| crystal | symmetry | functional | volume [Å³ per atom] |
|---|---|---|---|
| trigonal MgCdBe₂Te₄ | P3m1 | PBEsol | 27.6 |
| tetragonal W₂CoNiAl₄ | P4mm | PET-OMat-S (machine-learned potential) | 13.7 |